Simulation summary

When monoclinic KCuS$_2$ [C2/c, monoclinic] is calculated with harmonic phonons in HSE06 (as a correction to r²SCAN's) (remark: relaxed again to an a axis 19% longer than its try's), the highest phonon at Γ without the LO shift by HSE06 is 468 cm⁻¹, the most imaginary phonon (negative, or 0 if there is none) by HSE06 is -27 cm⁻¹, the lowest optical phonon at Γ (negative if imaginary) by HSE06 is -16 cm⁻¹, the lowest phonon among the waves that double the cell (negative if imaginary) by HSE06 is -27 cm⁻¹ and the top of the phonon spectrum by HSE06 is 468 cm⁻¹.